Computed values

r²SCAN gives InGaPSb (R3m) a ΔE$_{f}$ of -0.23 eV atom⁻¹.
GGA-PBEsol gives PbIn2S2Te2 (R3m) (remark: doubtful: it includes the strain energy of another functional's geometry) a ΔE$_{f}$ of -0.32 eV atom⁻¹.
r²SCAN gives tetragonal BeAg2GeTe4 (No. 121) a ΔE$_{f}$ of -0.14 eV atom⁻¹.
DFT-LDA gives Zr2TiPt (P4/mmm) a ΔE$_{f}$ of -0.54 eV atom⁻¹.
RPA@r2SCAN predicts that hexagonal IrB$_{2}$ (iridium diboride) (P6$_{3}$/mmc) has a ΔE$_{f}$ of 0.01 eV atom⁻¹.
LAK gives Nb2CuSn (P4/mmm) a ΔE$_{f}$ of -0.06 eV atom⁻¹.
PET-OMat-S (machine-learned potential) predicts that tetragonal Ga$_{5}$P$_{4}$As (I$\bar{4}$) has a ΔE$_{f}$ of -0.40 eV atom⁻¹.
HSE gives Cu2Au2Ag (C2/c) a ΔE$_{f}$ of -0.04 eV atom⁻¹.
DFT-LDA predicts that Li2BaO2 (P-3m1) (remark: doubtful: it includes the strain energy of another functional's geometry) has a ΔE$_{f}$ of -2.25 eV atom⁻¹.
WC predicts that cubic LiRuPdIn (F$\bar{4}$3m) has a ΔE$_{f}$ of -0.08 eV atom⁻¹.
r²SCAN gives orthorhombic Mg2PbGeN4 (No. 31) (remark: doubtful: two programs disagree under PBEsol) a ΔE$_{f}$ of -0.37 eV atom⁻¹.
GGA-PBEsol predicts that trigonal RbCdAsF$_{6}$ (P312) has a ΔE$_{f}$ of -2.25 eV atom⁻¹.
r²SCAN predicts that monoclinic In$_{2}$ZrF$_{6}$ (C2/m) has a ΔE$_{f}$ of -3.04 eV atom⁻¹.
optB88-vdW predicts that orthorhombic Cs$_{2}$H$_{2}$FBr$_{3}$ (Fmm2) has a ΔE$_{f}$ of -1.76 eV atom⁻¹.
MACE-MPA-0 (machine-learned potential) predicts that monoclinic AgGaSe$_{2}$O$_{8}$ (C2/m) has a ΔE$_{f}$ of -0.96 eV atom⁻¹.
GGA-PBEsol gives tetragonal BaEu$_{4}$Y (P4/mmm) a ΔE$_{f}$ of 0.04 eV atom⁻¹.
DFT-LDA gives orthorhombic Ni$_{2}$CuAl$_{3}$ (Cmmm) a ΔE$_{f}$ of -0.57 eV atom⁻¹.
r²SCAN gives rhombohedral LuGa$_{2}$AlO$_{6}$ (R$\bar{3}$) a ΔE$_{f}$ of -2.70 eV atom⁻¹.
HSE gives tetragonal WRu$_{3}$ (P4/mmm) a ΔE$_{f}$ of 0.13 eV atom⁻¹.
vdW-DF-C09 predicts that orthorhombic BaMg$_{2}$Au (Cmcm) has a ΔE$_{f}$ of -0.46 eV atom⁻¹.
HSE predicts that tetragonal In$_{4}$GaSb$_{5}$ (I$\bar{4}$) has a ΔE$_{f}$ of -0.23 eV atom⁻¹.
BEEF-vdW gives hexagonal SrCu$_{2}$Al$_{3}$ (P6/mmm) a ΔE$_{f}$ of -0.29 eV atom⁻¹.
WC gives monoclinic PbZnSe$_{2}$ (Cm) a ΔE$_{f}$ of -0.44 eV atom⁻¹.
r²SCAN predicts that orthorhombic Ag$_{2}$TiS$_{3}$ (Cmc2$_{1}$) has a ΔE$_{f}$ of -0.80 eV atom⁻¹.